Calculated properties

Within DFT (r2SCAN), a neutral lanthanum-site vacancy (V_La) in La2AuSb4 in P-4m2 is found to have a ΔM_tot per vacancy of 0.00 Bohr magnetons. Within DFT (r2SCAN), a neutral lithium-site vacancy (V_Li) in Li4Ag9Te2 in P-3 is found to have a ΔM_tot per vacancy of 0.00 Bohr magnetons.